DFT results

| Crystal | Space group | Case | Theory | Remark | Result |
|---|---|---|---|---|---|
| Ca2FeTaO6 | P21/c | at 300 K | r2SCAN+U | - | frequency at which the normalised accumulated lattice thermal conductivity reaches 50% 76 1/cm; frequency at which the normalised accumulated lattice thermal conductivity reaches 90% 237 1/cm |
| CuAlGeSe4 | I-4 | holes | r2SCAN + SOC | The undoped crystal's own electrons and holes change the coefficient by 10 μV/K or more up to 10¹⁸ per cm³ at 900 K, and the second set's often at heavier doping and lower temperature too. Those values hang on the gap, and on giving electrons and holes the same relaxation time. r2SCAN usually makes a gap too narrow. HSE06 gives these bands a gap of 1.95 eV | (PF/τ)_max (300 K) 27 ×10¹⁰ W/(m K² s); (PF/τ)_max (600 K) 55 ×10¹⁰ W/(m K² s); (PF/τ)_max (900 K) 64 ×10¹⁰ W/(m K² s) |
| Cs2NiP2S6 | P21/c | at 300 K | r2SCAN+rVV10 | - | phonon thermal conductivity along the a axis 1.8 W/(m·K); lattice thermal conductivity along [010] 0.69 W/(m·K); lattice thermal conductivity along the c axis 1.0 W/(m·K) |
| Ag2 Hg1 I4 | I-4 | holes in the valence band | r2SCAN + SOC | - | (PF/τ)_max (300 K) 7.2 ×10¹⁰ W/(m K² s); (PF/τ)_max (600 K) 20 ×10¹⁰ W/(m K² s); (PF/τ)_max (900 K) 33 ×10¹⁰ W/(m K² s) |